Formula; Theory; Shortest bond from adsorbate Zr to surface Si [Å]; Shortest bond from adsorbate Zr to surface Zr [Å]; Shortest bond from adsorbate N to surface Si [Å]; Longest Zr-N bond length within the adsorbate [Å]; Longest C-N bond length within the adsorbate [Å]
Zr(N(CH3)2)3 adsorbed on Si-terminated ZrSi2(021) (axes c < a < b); rev-vdW-DF2; 2.80; 3.20; 1.89; 2.40; 1.48